DFT results

Within r2SCAN+rVV10, WOCl4/NiAl(110), clean surface (associative (non-dissociative) adsorption at 1.08 nm⁻²) (remark: partly dissociated, with a bond stretched by over 18%) is found to have a shortest bond length between an W atom of the adsorbate and an Ni atom of the surface of 2.51 Å, a shortest bond length between an Cl atom of the adsorbate and an Al atom of the surface of 2.27 Å, a shortest bond length between an O atom of the adsorbate and an Al atom of the surface of 1.92 Å, a largest Δr(W–Cl) upon adsorption of 0.439 Å and a largest Δr(W–O) upon adsorption of 0.085 Å.